| Crystal | Space group | Case | Method | Remark | Surface formation energy [J/m^2] |
|---|---|---|---|---|---|
| CoRuSi2Ta2 | No. 166 | (11-20) surface, slab thickness = 7.8 Å | BEEF-vdW | doubtful: it includes the strain energy of another functional's geometry | 2.0 |